Computed values

orthorhombic La2ZnO4 in Pnma | DD-r2SCANH with spin-orbit coupling | difference between the lowest direct and fundamental band gaps (E_dir − Eg) in DD-r2SCANH 0.04 eV
ZnAl2GeN4 in I-42m | r2SCANh | formation energy per atom -0.99 eV per atom
YPdZn in Pnma | DFT-r2SCAN | ⟨ε2^inter⟩ (λ = 800–2500 nm) 41.3 | mean absorption cross section per unit volume of a small sphere in water at wavelengths from 700 to 1350 nm 4.7 μm² per μm³ | mean absorption cross section per unit volume of a small sphere in water at wavelengths from 400 to 700 nm 22.9 μm² per μm³
cubic Mn2VGa in Fm-3m | DFT-r2SCAN | formation energy per atom -0.31 eV per atom